Simulation summary

Compound	Case	Method	Remark	Largest free energy barrier at 25 °C measured from the reactants or any preceding minimum [kJ mol⁻¹]	per-bond log10 TST rate (rate in s⁻¹) for 1 M etchant at T = 25 °C
the aqueous cleavage of the Si-N bond of Si(OSiH3)3-NHSiH3 (a cluster model of silicon oxynitride) by H3PO4	3 further explicit waters, etchant at 1 mol/L, associative path	ωB97M-V/C-PCM//B3LYP-D4	this method missed its lab check; ωB97M-V's Si-N barriers are far below those from measured etch rates	60.5	2.2